Computed values

According to DFT-HSE06, the tantalum-silicon pair (Ta_{Hf}–Si_{Hf}) in monoclinic hafnium(IV) oxide [P21/c] (remark: some electrons of Si_Hf–Ta_Hf(-3) may be the host's own; some electrons of Si_Hf(-2) may be the host's own) has an association energy (Si_{Hf}^2- + Ta_{Hf}^- ⇌ (Si_{Hf}–Ta_{Hf})^3-, positive means attraction) of -0.18 eV.